At the PBEsol level, LiFeF4 (Cmmm) (-0.8% uniaxial strain along [100]) shows a net magnetic moment of 0.00 μB per atom. According to r²SCAN, Ni2CoGa (F-43m) has a net magnetic moment of 0.63 μB per atom. At the r2SCAN+rVV10 level, L12-ordered Fe3Pt (-1.2% biaxial strain in the (110) plane) shows a net magnetic moment of 2.32 μB per atom. As measured, unstrained Fe3Pt (Cu3Au (L1_2) type, ordered, Pm-3m) has a saturation moment per atom of 2.2 μB (extrapolated to 0 K, magnetization). According to LDA, BaCoNiP2 (I-4m2) has a net magnetic moment of 0.00 μB per atom. According to HSE06, FeNi5 (P2/m) has a net magnetic moment of 1.21 μB per atom. According to HSE06, Co7Ga (Fm-3m) has a net magnetic moment of 1.52 μB per atom. According to r²SCAN, RbFeSe2 (C2/c) has a net magnetic moment of 0.00 μB per atom. At the MS-PBEl level, RhCu (Pm-3m) shows a net magnetic moment of 0.52 μB per atom. According to rVV10+SOC, VSn2S5Se (P3m1) has a net magnetic moment of 0.11 μB per atom. According to r²SCAN, TaTiCN (P-6m2) has a net magnetic moment of 0.19 μB per atom. At the MGGAC level, α-MnSe (Fm-3m) (remark: not the ground state) shows a net magnetic moment of 2.50 μB per atom. At the MS-PBEl level, platinum manganese (P4/mmm) shows a net magnetic moment of 0.00 μB per atom. At the PBEsol level, CoNiTe2O2 (P4mm) (+2.4% biaxial strain in the (001) plane) shows a net magnetic moment of 0.14 μB per atom. According to LDA, Cs2MoCl4Br2 (I4/mmm) has a net magnetic moment of 0.22 μB per atom. At the PBEsol level, MnCoNi3 (Cm) shows a net magnetic moment of 1.28 μB per atom. At the HSE06 level, SrEuIr4Ge4 (Cmmm) shows a net magnetic moment of 0.70 μB per atom.